DFT results

* monoclinic HfO2 [P21/c], S on O's site next to a vacancy of O, on the O site with 3 Hf neighbours at a mean 2.08 Å and the O site with 3 Hf neighbours at a mean 2.08 Å, net spin 0 μB at charge +2 and 1 μB at charge +1, in a metastable form at charge +1: DD-r2SCAN (remark: it has rearranged away from the named sites; such barriers missed their lab check, and real ones can be far lower) ΔE$_b$ for e⁻ capture (Marcus), initial charge state +2 0.09 eV
* ZrSiO4 [I41/amd], La on Zr's site next to interstitial H, charge -1, spin 1/2, about C1 symmetry, nucleus: H with 1 O at 0.99 Å, part of the defect, 2.61 Å from the atom with the most spin: r2SCAN on HSE06 geometries (remark: this charge is never the stable one) isotropic hyperfine constant a of the ¹H nucleus 10.4 MHz, ¹H dipolar hyperfine coupling T (A∥ = a$_{iso}$ + 2T) 3.69 MHz, ∫(ρ↑ − ρ↓) dV over the atom's Voronoi cell 0.015 electrons
* initially bare 4H-SiC(11-20), after adsorbing 3.7 Br per nm², reaction HBr(g) → Br(surface) + 1/2 H2(g), 1.07 nm² cell: r2SCAN+rVV10 (remark: this method missed its lab check on metals) integral reaction energy at this coverage, averaged from zero coverage -1.48 eV
* removal of CF$_3$ from gaseous Co(CF$_3$)(CO)$_3$ to leave Co(CO)$_3$: B2GP-PLYP-D3(BJ)//ωB97X-D3(BJ) (remark: not checked against measurements; the double hybrid and the other functionals disagree; a ground state's spin is unsure; spin-contaminated) 0 K bond dissociation energy 2.93 eV
* beta-Si3N4 [P63/m], interstitial O next to interstitial O, net spin 1 μB at charge -1 and 0 μB at charge -2: DD-r2SCAN + one-dimensional multiphonon theory with HSE06 coupling (remark: from an extrapolated curve; other routes probably dominate; such values missed their lab check badly, and real capture can be far faster) direct multiphonon hole capture cross-section at 300 K, charge state -2 2.5e-17 cm²
* a-In-Zn-O (cation ratio In:Zn = 1:5), O atom (bonded to 4 Zn at 1.91 to 2.05 Å), defect-free quenched configuration #4: HSE06 on r2SCAN geometries (remark: such values missed their lab check; a learned potential made the glass) ¹⁷O C_Q 1.86 MHz
* SiI2OCH(CH2N(CH3)2)(CH3) adsorbed on Ni/Si-terminated NiSi(111) precovered with 10.4 O per nm², A = 1.54 nm²: rev-vdW-DF2 (remark: the surface itself rearranges; the layer rearranges into a lower form than its reference; an adsorbed state may be short-lived; may include a further rebuilding of the surface) maximum Si–I bond distance in the adsorbate 2.49 Å
* surface reaction Al(acac)(ads) → Al(ads) + acac(ads) on Pt(111), acac: acetylacetonate: optB88-vdW//rev-vdW-DF2 (remark: the same calculation in rev-vdW-DF2 missed its lab check) activation energy from the adsorbed reactant 2.50 eV
* cleavage of the Hf–O bond by aqueous HF$_2$⁻ in the Hf(OH)$_3$-OHf(OH)$_3$ cluster model of HfO$_2$, +4 explicit H₂O, c(etchant) = 1 mol/L, metal first coordinates the entering group, alternative to the most favorable path found: r2SCAN-D4/SMD//B3LYP-D4 (remark: this method missed its lab check; the metal has fewer neighbors than in many solids, so may react far more easily than its film; the metal may hold too few waters; ωB97M-V's barriers on metals are below measured ones; forms with a further bridge, which can be much lower, were left out) largest free energy barrier at 25 °C measured from the reactants or any preceding minimum 49.9 kJ/mol
* otherwise clean (10-10)-oriented GaN surface, reaction GaCl3(g) + NH2* → NH(GaCl2)* + HCl(g) (exchange with a surface group; the two bonds swap partners) at a surface Ga atom, with an H-terminated N neighbour, 1.32 nm² supercell: RPBE//r2SCAN+rVV10 (remark: not checked against measurements; other bonds change too; the saddle covers only part of the step) effective energy barrier including the desorption step (largest climb from any state to any later state) 2.53 eV
* clean Ru(0001), band of the in-plane vibration of H bonded to three Ru (the lower in wavenumber of 2 such; one mode per cell) at the reacting site after the step C5H5* → C5H4* + H* (earlier: Cp is adsorbed alone), simulation cell of 1.0 nm²: rev-vdW-DF2 (remark: not checked against measurements; the product may have lower forms) absolute IR intensity A per cell (E-field perpendicular to the surface) 0.0 km/mol
* zirconium nitride (ZrN) [Fm-3m], Fe diffusion via vacancies, replacing nitrogen, with a nitrogen-site vacancy as its partner: r²SCAN (remark: this method missed its lab check) diffusion activation energy at constant vacancy concentration 2.79 eV